Simulation summary

When a (10-14)-oriented LiLa2Rh3 surface (space group R-3m, rhombohedral) is calculated with DFT (r2SCAN), the γ_surf is 1.1 J/m².

When HfSiSe (space group P4/nmm) is calculated with r2SCAN+rVV10, the calculated band gap is 0.0 eV.

We ran DFT-PBE on a (001)-oriented Cs3Cu4Se4 surface (space group P2/m, monoclinic) and found that its γ_surf is 0.2 J/m².

When In3SnBr5 (space group P-1) is calculated with TASK, the excess of the minimum direct energy gap over Eg (DFT, TASK functional) is 0.17 eV.

When La2SbI2 (space group P-3m1, trigonal) is calculated with vdW-DF3-opt2, the mass density is 5.63 g cm⁻³, the decomposition energy (negative if stable) is -22 meV per atom and the DOS at the Fermi level is 0.40 per eV per atom.

When Li4Al4Si4H (space group R3m, rhombohedral) is calculated with DFT (r2SCAN), the enthalpy of formation is -0.1 eV/atom.

We ran DFT (r2SCAN) on Zr5CuSn3 (space group P6_3/mcm, hexagonal) and found that its enthalpy of formation is -0.6 eV/atom.

We ran HSE (33% exact exchange) with PBEsol spin-orbit and vibrational edge shifts on CuI–13% CuBr solid solution with 10^15 cm⁻³ Li doping, grown at 350 °C (anion share 0.66) and found that its acceptor ionization energy is 0.161 eV.

We ran DFT-PBE on a (110)-oriented LaAu surface (space group Fm-3m, cubic) and found that its γ_surf is 0.7 J/m².

When Hf2Pd (space group I4/mmm, tetragonal) is calculated with DFT (r2SCAN), the mass density is 13.31 g cm⁻³, the decomposition energy (negative if stable) is -59 meV per atom, the cohesive energy (E_coh) is 6.12 eV/atom and the DOS at the Fermi level is 0.58 per eV per atom.

When BaZnBr4 (space group P212121) is calculated with r2SCAN+rVV10, the enthalpy of formation is -1.8 eV/atom.

We ran DFT (r2SCAN) on Sr2SF2 (space group P-3m1, trigonal) and found that its shear modulus μ is 35 GPa and its E is 87 GPa.